DFT results

crystal, case, functional, remark, result
GaP (gallium(III) phosphide), "Au-on-Ga substitution, in the q = -2 charge state", DFT (r2SCAN), "such values missed their lab check, which had only other elements; one k-point can split like atoms by about 0.3 eV", initial-state P 2p binding-energy shift from the perfect crystal (mean over 4 atoms 2.4 Å from the defect's centre) -0.95 eV; initial-state Ga 2p binding-energy shift from the perfect crystal (mean over 12 atoms 3.8 Å from the defect's centre) -0.71 eV
InP (indium(III) phosphide), "P self-interstitial, in the q = +3 charge state", DFT (r2SCAN), "such values missed their lab check, which had only other elements; one k-point can split like atoms by about 0.3 eV", initial-state P 2p binding-energy shift from the perfect crystal (one atom 0.0 Å from the defect's centre) 3.20 eV; initial-state P 2p binding-energy shift from the perfect crystal (mean over 4 atoms 2.4 Å from the defect's centre) 1.29 eV; initial-state In 3d binding-energy shift from the perfect crystal (mean over 6 atoms 3.2 Å from the defect's centre) 0.92 eV; initial-state P 2p binding-energy shift from the perfect crystal (mean over 5 atoms 5.0 Å from the defect's centre) 0.64 eV; initial-state In 3d binding-energy shift from the perfect crystal (mean over 3 atoms 5.2 Å from the defect's centre) 0.96 eV